DFT results

MgTi3Se6 [C2/m] by r2SCAN+rVV10 => D_calc 4.95 g/cc, cohesive energy of the solid 4.63 eV per atom, DOS at E_F 0.502 per eV per atom